Calculated properties

| formula | symmetry | case | functional | remark | oxygen-17 hyperfine interaction tensor eigenvalue closest to zero [MHz] | principal component of A(¹⁷O) with the second-largest magnitude [MHz] | ¹⁷O principal hyperfine coupling constant (largest in magnitude) [MHz] | core spin-polarisation contribution to A_iso(¹⁷O) [MHz] |
|---|---|---|---|---|---|---|---|---|
| monoclinic HfO2 | P21/c | vacancy of Hf next to a vacancy of O, charge -3, spin 1/2, on the O site with 3 Hf at a mean 2.08 Å, about C1 symmetry, nucleus: O with 4 Hf at 2.12 to 2.26 Å, 4.88 Å from the atom with the most spin | HSE | - | -6.61 | -6.80 | -10.1 | 0.55 |
| sinoite (Si2N2O) | - | Sb_Si, charge 0, spin 1/2, about C1 symmetry, nucleus: O with 1 Si at 1.64 Å and 1 Sb at 1.98 Å, 1.98 Å from the atom with the most spin | HSE | - | -76.7 | -77.7 | -191 | 30.5 |
| ZnGaInO4 | #10 | F_i, Ga and Zn ordered in rows, charge +2, spin 3/2, about Cs symmetry, nucleus: O with 1 Ga at 1.90 Å and 2 Zn at 1.98 to 2.02 Å, 6.61 Å from the atom with the most spin, mean of 2 alike | HSE | - | -0.41 | -0.51 | -57.9 | 16.5 |
| theta-Al2O3 | - | Vac_O, charge +1, spin 1/2, on the O site with 3 Al at a mean 1.83 Å, about Cs symmetry, nucleus: O with 3 Al at 1.76 to 1.89 Å, 3.45 Å from the atom with the most spin, mean of 2 alike | HSE | this charge is never the stable one | -7.89 | -7.93 | -14.2 | 1.39 |
| alpha-quartz SiO2 | P3221 | Zr on Si's site next to a vacancy of O, charge +1, spin 1/2, about C1 symmetry, nucleus: O with 2 Si at 1.59 to 1.65 Å, 1.59 Å from the atom with the most spin | HSE | this charge is never the stable one | -49.2 | -49.9 | -86.3 | 8.96 |
| MgO | - | H_i–Vac_Mg pair, charge +1, spin 1, about Cs symmetry, nucleus: O with 6 Mg at 2.08 to 2.14 Å, 5.11 Å from the atom with the most spin, mean of 2 alike | HSE | HSE06, which gave the structure, may spread the hole too far | 1.72 | 1.76 | -6.65 | 2.27 |
| beta-Ga2O3 | - | O_i–Si_Ga pair, charge 0, spin 1/2, on the Ga site with 4 O at a mean 1.84 Å, about C1 symmetry, nucleus: O with 3 Ga at 1.84 to 1.93 Å, 2.18 Å from the atom with the most spin | HSE | this charge is never the stable one | -16.6 | -16.9 | -75.8 | 16.3 |
| bixbyite In2O3 | #206 | Fe_In, charge +1, spin 2, on the In site with 6 O at a mean 2.19 Å, about C2 symmetry, nucleus: O with 1 Fe at 1.87 Å and 3 In at 2.29 to 2.39 Å, 1.87 Å from the atom with the most spin, mean of 2 alike | HSE | - | 4.92 | -8.57 | -13.4 | -0.96 |
| monoclinic ZrO2 | #14 | Vac_Zr, charge -1, spin 1/2, about C1 symmetry, nucleus: O with 1 O at 1.31 Å and 1 Zr at 2.75 Å, part of the defect and with the most spin | HSE | the state is in doubt | 55.3 | 59.4 | -268 | 90.8 |